Within DFT (r2SCAN), YMg8Zn4 (I4/mmm) is found to have an unscreened Drude plasma energy of 4.79 eV, a lowest of the three principal unscreened plasma energies of 4.14 eV, a lowest plasmon energy ħω_pl of 11.82 eV, a LSPR quality factor −ε′/ε″ (λ = 633 nm) of 0.80, a total solar absorptance of an opaque surface of 25 % and a daylight transmission at 10 nm thickness of 15 %.

tetragonal Sn3Pt12Sc (P4/mmm, no. 123) was studied in DFT (r2SCAN), where its unscreened Drude plasma energy equals 2.22 eV, its lowest of the three principal unscreened plasma energies equals 1.75 eV, its lowest plasmon energy ħω_pl equals 19.86 eV, its total solar absorptance of an opaque surface equals 41 %, its daylight transmission at 10 nm thickness equals 10 % and its width of the hyperbolic region equals 0.00 eV.

rhombohedral Ir3TaLa2 (R-3m, no. 166) was studied in DFT (r2SCAN), where its unscreened Drude plasma energy equals 4.83 eV, its lowest of the three principal unscreened plasma energies equals 4.62 eV, its lowest plasmon energy ħω_pl equals 14.15 eV, its total solar absorptance of an opaque surface equals 44 %, its daylight transmission at 10 nm thickness equals 19 % and its width of the hyperbolic region equals 0.00 eV.

Within DFT (r2SCAN), orthorhombic Pd2La2Ge (Immm, no. 71) is found to have an unscreened Drude plasma energy of 2.53 eV, a lowest of the three principal unscreened plasma energies of 2.22 eV, a lowest plasmon energy ħω_pl of 12.07 eV, a total solar absorptance of an opaque surface of 48 %, a daylight transmission at 10 nm thickness of 25 % and a width of the hyperbolic region of 0.00 eV.

Within DFT (r2SCAN), Sc3IrC4 (C2/m) is found to have an unscreened Drude plasma energy of 2.14 eV, a lowest of the three principal unscreened plasma energies of 1.33 eV, a lowest plasmon energy ħω_pl of 14.03 eV, a total solar absorptance of an opaque surface of 56 %, a daylight transmission at 10 nm thickness of 31 % and a width of the hyperbolic region of 0.06 eV.

orthorhombic Y4SbSe2 (Cmcm, no. 63) was studied in r2SCAN+rVV10, where its unscreened Drude plasma energy equals 2.14 eV, its lowest of the three principal unscreened plasma energies equals 2.00 eV, its lowest plasmon energy ħω_pl equals 15.02 eV, its LSPR quality factor −ε′/ε″ (λ = 633 nm) equals 0.04, its total solar absorptance of an opaque surface equals 52 % and its daylight transmission at 10 nm thickness equals 43 %.

cubic PtPd6Mn (Fm-3m, no. 225) was studied in DFT (r2SCAN), where its unscreened Drude plasma energy equals 5.85 eV, its lowest plasmon energy ħω_pl equals 7.99 eV, its LSPR quality factor −ε′/ε″ (λ = 633 nm) equals 0.86, its total solar absorptance of an opaque surface equals 27 %, its daylight transmission at 10 nm thickness equals 27 % and its absorptive part ε_2 of the interband dielectric function averaged from 800 to 2500 nm equals 43.

Within DFT (r2SCAN), monoclinic Zn6Au2Pd (C2/m, no. 12) is found to have an unscreened Drude plasma energy of 7.07 eV, a lowest of the three principal unscreened plasma energies of 5.79 eV, a lowest plasmon energy ħω_pl of 11.64 eV, a LSPR quality factor −ε′/ε″ (λ = 633 nm) of 0.58, a total solar absorptance of an opaque surface of 27 % and a daylight transmission at 10 nm thickness of 19 %.